{"compound": "Ce-alloyed SrHfO3 perovskite with 1 Ce on the Hf sublattice per 8 formula units", "system": "P-1, cell relaxed at zero pressure, pseudocubic frame with a ≤ b ≤ c", "method": "LDA", "remark": "the same calculation in r2SCAN+rVV10 missed its lab check", "soft-mode wavenumber along a [cm-1]": 121, "b-axis soft-mode frequency [cm-1]": 215, "frequency of the soft mode polarized along c [cm-1]": 190, "proportion of the ionic dielectric response along a arising from the soft phonon": 0.14, "soft-mode fraction of the ionic dielectric constant along b": 0.11, "ratio of the soft-mode dielectric strength to the ionic permittivity along c": 0.15}